Computed values

Mg2CuAlS4 (I-42m) was studied in DFT-HSE06, where its calculated band gap equals 3.52 eV.
Within DFT (LDA), ScGe2 (scandium germanide) (Cmcm) is found to have a density of states within about 0.2 eV of the Fermi level of 0.408 states/eV per atom.
Within r2SCAN+D4, Sb2OS2 (C2/m) is found to have a hole mass (harmonic mean over directions) of 1.441 m_e.
AuK5O2Se (P4/mmm) was studied in SCAN, where its calculated smallest direct gap equals 1.829 eV.
Within DFT-PBEsol, Hf3C2 (hafnium carbide) (P-3m1) is found to have a bulk modulus of 169 GPa.
Within DFT (LDA), intermetallic Mn2CuAl5 (Amm2) is found to have a calculated band gap of 0.00 eV.
Within DFT-r2SCAN, CoPdSi4 (P4/mmm) (remark: without LO-TO splitting) is found to have a highest zone-center phonon of 397 cm⁻¹.
PbSnO3 (I4/mcm) (-0.75% biaxial strain in the (001) plane) was studied in DFT-HSE06, where its lattice constant a equals 5.664 Å, its lattice constant c equals 8.309 Å, its density equals 9.318 g/cm³, its mean distance to the nearest neighbour equals 2.165 Å, its shortest distance from Pb to its first shell of neighbours equals 2.623 Å and its longest distance from Pb to its first shell of neighbours equals 2.832 Å. As measured, unstrained PbSnO3 (phase not stated) has a density of 8.1 g/cm³.
Within DFT-HSE06, Sr3Mo2Se7 (strontium molybdenum selenide) (I4/mmm) is found to have a magnetic moment of 0.32 μB per atom.
Ti6RhCu (I4/mmm) was studied in DFT-PBEsol, where its density of states within about 0.4 eV of the Fermi level equals 1.029 states/eV per atom.
intermetallic Mn2Co3Al (Cmmm) was studied in DFT-PBEsol, where its formation energy equals -0.22 eV per atom.
Li2CaPbCl6 (lithium calcium lead chloride) (R3) (under uniaxial strain of -3% in the [0001] direction) was studied in DFT-r2SCAN, where its energy relative to the unstrained cell equals 1.935 meV/atom and its uniaxial stress, positive in tension equals -0.782 GPa.
W2Ba4SO7 (C2/m) was studied in DFT-HSE06 (remark: doubtful: a missing or small moment may come from starting with too little spin, or none), where its calculated band gap equals 0.00 eV.
MgSn2Se3 (Immm) was studied in DFT-r2SCAN (remark: doubtful: the gap is so narrow that the bands may be inverted), where its hole mass (harmonic mean over directions) equals 0.184 m_e.
Ag3Mn3VS8 (R-3m) was studied in DFT-PBEsol, where its volume equals 17.0 Å³ per atom.
intermetallic TaNbW4 (C2/m) was studied in PET-MAD-S 1.6 (machine-learned potential) (remark: without LO-TO splitting), where its highest zone-center phonon equals 224 cm⁻¹.
MnNiSn (P63/mmc) was studied in DFT-HSE06, where its density of states within about 0.2 eV of the Fermi level equals 0.274 states/eV per atom, its spin polarisation near the Fermi level equals -27.92 % and its largest spin moment on one atom equals 4.129 μB.
Pb3Si3N8 (P-6) (in the Ge3Si3N8 lattice) was studied in DFT-r2SCAN, where its calculated band gap equals 0.44 eV.
Within PET-OMAD-S (machine-learned potential), Pb4Cd2Se3S3 (P1) is found to have a lowest optical phonon at the zone centre (negative if imaginary) of 34.11 cm⁻¹.
Within DFT-r2SCAN, intermetallic BiNi8CuSn2 (P3m1) is found to have a volume of 13.1 Å³ per atom.
In2S2Se (R-3m) was studied in r2SCAN+D4, where its electron effective mass equals 0.25 electron masses.
Hf2TaMoS8 (hafnium tantalum molybdenum sulfide) (P3m1) was studied in DFT (LDA), where its density of states within about 0.4 eV of the Fermi level equals 0.329 states/eV per atom.
Cs3TaO4 (cesium tantalum oxide) (Imm2) was studied in HLE17, where its electron effective mass equals 0.59 electron masses.
AgZnGaSe3 (silver zinc gallium selenide) (Cm) (under uniaxial strain of +1.5% in the [010] direction) was studied in HSEsol, where its calculated smallest direct gap equals 0.986 eV.